First-principles data

Within GGA-PBEsol, O9Pb3SnTi2 (P4/mmm, no. 123) (remark: doubtful) is found to have a mh* (harmonic average over directions) of 0.466 m_e. Within PET-MAD-S 1.6 (machine-learned potential), HfZrH4 (P4/mmm) is found to have a ΔE relative to the R-3m configuration of -0.755 meV per atom. Cr6Ge6Mn16Si (Fm-3m, no. 225) was studied in GGA-PBE, where its formation energy per atom equals 0.07 eV/atom. Within DFT-LDA, Ag2O4PbTi (P-3m1, no. 164) (at 4 GPa) is found to have an average DOS within approximately ±0.2 eV of the Fermi level of 0.509 states/eV per atom, an electron spin polarization in an energy window around EF of 48.34 % and a maximum spin magnetic moment on a single atom of 0.466 μB. CuAu-ordered GaAlAs2 (P-4m2) was studied in GGA-PBEsol (remark: doubtful), where its average electron effective mass equals 0.08 m_e. Ag2ZnSiH8 (P3m1) (on the lattice of Ag2ZnGeH8) was studied in GGA-PBE, where its calculated bandgap equals 0.00 eV. Within GGA-PBE, AuMn2NiSb2 (R3m, no. 160) ((0001) biaxial strain, ε = -1%) is found to have a (0001) out-of-plane strain of 0.975 %. NiAs-type magnesium telluride was studied in GGA-PBE, where its modulus of rigidity (Hill average) equals 20.82 GPa, its Hill-averaged Young's modulus equals 54.35 GPa and its energy difference ΔE with respect to the wurtzite phase equals 46.12 meV per atom. S4SnTi (P3m1, no. 156) was studied in r²SCAN, where its calculated Eg^dir equals 0.832 eV. B2 LaMg (Pm-3m, no. 221) ((110) biaxial strain, ε = -0.5%) was studied in PET-OMAD-S (machine-learned potential), where its lowest optical-branch frequency at the BZ center (negative for an imaginary mode) equals 190.5 cm^-1. Within GGA-PBEsol, IrMn (C2/m, no. 12) ((001) biaxial strain, ε = +0.75%) is found to have an a of 4.647 Å, a b-axis length of 2.703 Å, a c of 4.471 Å, a density ρ of 15.58 g/cm³, a mean NN distance of 2.606 Å and a shortest center-to-vertex distance in the Ir coordination polyhedron of 2.606 Å. HfN2Nb (P-6m2, no. 187) was studied in SevenNet-l3i5 (machine-learned potential), where its modulus of rigidity (Hill average) equals 130.7 GPa, its Hill-averaged Young's modulus equals 333.7 GPa, its elastic modulus C11 equals 439.2 GPa, its elastic modulus C12 equals 168.8 GPa, its elastic modulus C13 equals 144.1 GPa and its elastic modulus C33 equals 446.2 GPa. ordered Mg0.5Zn0.5O (R-3m, no. 166) was studied in MACE-MPA-0 (machine-learned potential), where its ΔE relative to the C2/m configuration equals 0.092 meV per atom. Within r²SCAN, WMo2GeSi5 (Cm) (-1.2% uniaxial strain along [010]) is found to have an a of 12.08 Å, a b-axis length of 4.511 Å, a c of 4.558 Å, a density ρ of 8.015 g/cm³, a mean NN distance of 2.590 Å and a shortest center-to-vertex distance in the Ge coordination polyhedron of 2.626 Å. tin monoxide (SnO) (Pmn21, no. 31) ((010) biaxial strain, ε∥ = +1%, ε⊥ = 0) was studied in PBE+D3(BJ), where its low-frequency dielectric constant equals 14.4. As measured, unstrained SnO (tP4, P4/nmm) has a static permittivity of 9.72. Within WC, AlV3 (Pm-3n, no. 223) is found to have an average DOS within approximately ±0.2 eV of the Fermi level of 1.961 states/eV per atom. Within SevenNet-0 (machine-learned potential), ordered Sn0.5Si0.5O2 (Cc, no. 9) (-0.5% [100] uniaxial strain) is found to have an E(ε) − E(0) of 0.039 meV per atom and a uniaxial stress (tension positive) of -0.110 GPa. PtPdGeSi (Pmc21) (on the lattice of PtNiGeSi) was studied in r²SCAN, where its average DOS within approximately ±0.2 eV of the Fermi level equals 0.216 states/eV per atom. Within GGA-PBEsol, CaZnO2 (R-3m) is found to have a formation energy per atom of -2.15 eV/atom. As4OsRu (P2/m, no. 10) was studied in PET-MAD-S 1.6 (machine-learned potential), where its lowest optical-branch frequency at the BZ center (negative for an imaginary mode) equals 130.7 cm^-1. Within GGA-PBEsol, lithium hexachloroniobate (LiNbCl6) (R-3, no. 148) is found to have an average electron effective mass of 1.50 m_e. C2NbSi (P3m1, no. 156) was studied in WC, where its average DOS within approximately ±0.2 eV of the Fermi level equals 0.592 states/eV per atom and its average band velocity magnitude at EF equals 3.016 10⁵ m/s. Within DFT-LDA, GeSe2 (Pa-3) (remark: doubtful: it includes the strain energy of another functional's geometry) is found to have a structural energy difference relative to the Fdd2 form of 116.2 meV per atom. Within PET-OMAD-S (machine-learned potential), CdMg3S2Se2 (Cmm2, no. 35) ((001) biaxial strain, ε = +1.5%) is found to have a cell volume per atom of 25.0 Å^3/atom.